Task: estimate the r²SCAN-D4//ωB97X-D3(BJ) result for the gas-phase ion-pair formation e⁻ + GeH3Me → GeH2Me⁺ + H⁻ + e⁻ (remark: not checked against measurements).
Answer: thermodynamic threshold (T = 0 K) 10.24 eV

Q: What does CCSD(T)//ωB97X-D3(BJ) give for the reaction CH2Br2(g) + e⁻ → CH2Br⁺(g) + Br⁻(g) + e⁻ (remark: not checked against measurements)?
A: The thermodynamic threshold (T = 0 K) is 8.01 eV.